Crystal; Space group; Case; Method; Result
KGeH3; P21/m; Ge vacancy; r2SCAN with HSE06 band edges; "(2+/0) transition level above the valence band 1.14 eV; (2+/0) transition level below the conduction band 1.97 eV"
MgSiAsP; I212121; Al on Mg's site; HSE06 hybrid DFT; "(+/0) donor level above the valence band 1.85 eV; donor ionization energy (+/0) 0.04 eV"